First-principles data

Calculations on Ti3B2 in P4/mbm with DFT-PBEsol yield a formation enthalpy of -0.62 eV atom⁻¹.

With DFT-r2SCAN, we obtain for Nd2RhGe3 in Pmm2 a compression modulus of 91 GPa.

Calculations on CuAlSeS in I212121, #24 with DFT-r2SCAN yield an Eb (hydrogenic donor) of 47.4 meV, a donor Bohr radius of 18.1 Å and a static relative permittivity εr screening a point charge of 8.4.

Calculations on Y3P2S in Immm with DFT-r2SCAN yield a formation enthalpy of -2.08 eV atom⁻¹.

With DFT-HSE06, we obtain for La2OS2 in P21/c, #14 a magnetization M of 0.00 Bohr magnetons per atom.

Calculations on a (30-2) slab of Ho2Nb3Si4 (holmium niobium silicide) in P21/c, #14 with DFT-r2SCAN yield a work function Φ of 3.76 eV.

With DFT-r2SCAN, we obtain for AgAlSnSe4 (silver aluminum tin selenide) in I-4, #82 a ρ_calc of 4.92 g/cm3, an energy above the convex hull of competing phases of 4 meV atom⁻¹ and a cohesive energy of the solid of 3.43 eV atom⁻¹.

Calculations on intermetallic IrGa3 in P63/mmc, #194 with DFT-r2SCAN yield a ρ_calc of 10.50 g/cm3, a cohesive energy of the solid of 4.20 eV atom⁻¹ and an electronic density of states at the Fermi level N(EF) of 0.317 per eV per atom.

Calculations on SiNF in Pmn21, #31 with r2SCAN+rVV10 yield a ρ_calc of 3.01 g/cm3, an energy above the convex hull of competing phases of 13 meV atom⁻¹ and a cohesive energy of the solid of 5.71 eV atom⁻¹.

Calculations on chalcopyrite-type ZnSnP2 with DFT-r2SCAN (remark: no self-trapped carrier was found) yield a STH binding energy of 0.00 eV.

With DFT-r2SCAN, we obtain for the (211) surface of CaB4 in P4/mbm a work function Φ of 4.01 eV.

With r2SCAN (on a learned potential's structures, which DFT didn't relax again where its forces were small, with any size correction from that potential's own relaxations), we obtain for ferberite (FeWO4) in P2/c (ion: Cu, by: interstitial, directions: 1) a lowest energy barrier for long-range migration of interstitial Cu of 0.171 eV.